Calculated properties

An O atom (neighbours Ga at 1.82 Å (which has 3 O), Ga at 1.84 Å (4 O), Zn at 1.99 Å (4 O); 3.09 Å from the defect) at an O vacancy (charge +1; the missing O was bonded to 1 In, 1 Ga and 2 Zn; nearest metals Ga at 1.9 Å, Zn at 2.0 Å, In at 2.5 Å, Zn at 2.6 Å and Zn at 3.3 Å) in amorphous InGaZnO4 was studied in HSE06 on r2SCAN geometries (remark: not checked against measurements; a learned potential made the glass; it may ionize in a larger cell; this form is never the stable one in HSE06), where its isotropic ¹⁷O hyperfine coupling equals -40.6 MHz, its principal ¹⁷O hyperfine value (smallest in size) equals -33.4 MHz, its principal ¹⁷O hyperfine value (middle in size) equals -33.8 MHz and its principal ¹⁷O hyperfine value (largest in size) equals -54.6 MHz.